First-principles data

In$_{2}$GaAlSb$_{4}$ (Cm)
functional: r2SCAN
volume per atom: 32 Å³/atom

Ge$_{3}$Si (P3m1)
functional: PBEsol
volume per atom: 22 Å³/atom